Computed values

## single H2 molecule in an interstitial position in low-density (5.53 g/cm³) amorphous InGaZnO4, averaged over void-adjacent sites
DFT (r2SCAN) results
remark: a learned potential made the glass; not checked against measurements
smallest site-to-site hopping barrier of H2 (one hop, charge 0): 0.57 eV
lowest activation energy Ea for single-step conversion of H2 to an M–H/OH pair at net charge 0: 0.69 eV

## interstitial H in a non-crystalline In-Ga-Zn mixed oxide (In:Ga:Zn = 3:2:1 by moles of metal), site average
DFT (r2SCAN) results
remark: a learned potential made the glass; not checked against measurements
Em,min for one proton hop to another O, q = +1: 0.63 eV